Simulation summary

The point defect Co_{Hg} in hexagonal HgO (1/12 substitution) was studied in rVV10, where its energy of substitution equals -0.4 eV. Within DFT-LDA, a film, in (101) orientation, of BaRu2As2 (thickness: approx. 8 Å, indexing: ordered cell) is found to have a work function Φ of 4.5 eV.